DFT results

According to r2SCAN meta-GGA, kotoite (magnesium orthoborate) has a max. principal κ$_L$ (300 K, BTE, r2SCAN) of 13.63 W/m·K.
At the derived from AMSET without the carriers' screening of phonons (r2SCAN's bands fitted to HSE06's, with spin-orbit coupling), and from the phonons' Boltzmann equation (r2SCAN+rVV10) level, monoclinic NaCuSe$_2$ in P2$_1$/c (temperature: 600, bands: hse06, carriers: electrons, doping: 19) shows an n-type zT_max at 600 K with κ$_{lat}$ extrapolated from 300 K of 0.749.
At the Boltzmann equation in r2SCAN level, alpha-boron suboxide shows a fraction of the phonon thermal conductivity carried by interband tunneling at 300 K (r2SCAN BTE) of 0.24 %, a lattice thermal conductivity anisotropy ratio κ$_{max}$/κ$_{min}$ at 300 K (BTE, r2SCAN) of 1.34, a lattice contribution to the thermal conductivity along the least conducting axis at 300 K, calculated by solving the BTE with the r²SCAN functional of 200.44 W/m·K, a mean fractional phonon linewidth at T = 300 K from r²SCAN Boltzmann transport calculations of 0.12 % and a r2SCAN direction-averaged lattice thermal conductivity κ$_L$ at 300 K of 246.25 W/m·K.
At the r2SCAN+rVV10 level, ZnSnBiAs in R3m shows a G-modulus of 14 GPa and a tensile modulus of 39 GPa.
At the r2SCAN meta-GGA level, orthorhombic La$_3$Cu$_2$In$_3$ in Cmcm shows a K$_0$ of 55 GPa.
According to PBEsol, for the best-conducting or the mean polarisation, monoclinic Nb$_2$Se in C2/m (wavelength: 555, thickness: 200) (remark: above a zero of ε1 at 0.84 eV that is too damped to count) has a lowest plasmon energy (best-conducting or mean polarization) of 20.90 eV.
At the HSE06 hybrid DFT level, CaNb2O6 in Pbcn shows a 300 K lattice thermal conductivity (LTC) along a from the Peierls–Boltzmann equation using HSE06 of 2.93 W/m·K, a κ$_L$ along b at 300 K (BTE, HSE06) of 2.86 W/m·K, a κ$_L$ along c at 300 K (HSE06, phonon BTE) of 5.58 W/m·K, a HSE06 BTE mean free path Λ$_{50}$ at 50% thermal conductivity accumulation at 300 K of 18.4 nm, a directionally averaged lattice thermal conductivity κ$_L$ of the isotopically pure crystal at 300 K from the HSE06 phonon BTE of 3.83 W/m·K and a four-phonon scattering fraction for heat-carrying phonons at 300 K (BTE, HSE06) of 6.6 %.
At the strained cells' levels (r2SCAN, without spin-orbit coupling) level, orthorhombic GeS in Pnma shows a deformation potential constant E$_1$ for electrons of 3.7 eV.
At the r2SCAN+rVV10 level, Sr2TaNb4O9 in P4/mmm shows a magnetic moment of 0.00 Bohr magnetons per atom.
At the HSE06 hybrid DFT level, Ba2Sc2O5 in Ima2 shows a heat of formation of -3.25 eV per atom.
According to r2SCAN meta-GGA, Ag3AsSe4 in Pmn21 has an EPC constant λ at a p-type doping level of 0.05 holes/atom (r2SCAN) of 0.308, a logarithmic average phonon frequency ω$_{log}$ at 0.05 holes per atom in r2SCAN of 8.1 meV, a superconducting critical temperature T$_c$ at a hole doping of 0.05 per atom (anisotropic theory, r2SCAN) of 0.0 K and a r2SCAN superconducting transition temperature at a doping of 0.05 holes per atom of 0.0 K.
At the ensemble Monte Carlo (on r2SCAN's valleys corrected by HSE06) level, tetragonal MgCdZn$_2$S$_4$ in I-42m shows a relative decrease in electron velocity between the peak-velocity field and twice that field of 32 %, a maximum electron drift velocity of 1.89 10⁷ cm/s, a field strength at which the electron drift velocity rises to 90% of its maximum of 71 kV/cm, an electron drift mobility in the field direction from Monte Carlo simulation of 380 cm²/Vs, an electron peak-velocity field of 92 kV/cm and a mean electron energy ⟨E⟩ (F = 100 kV/cm) of 0.518 eV.